Calculated properties

1. amorphous HfO₂ with 7.5 HCl nm⁻² adsorbed on the clean surface, 1.20 nm² cell: r²SCAN+rVV10 (remark: a rebuilt layer, which a real surface needn't reach; one patch of a glass that a learned potential made) Bader charge before modification (mean), lifted surface Hf bonded to 6 added Cl 2.67 e, mean Bader charge on the modified surface, lifted Hf bonded to 6 added Cl 2.48 e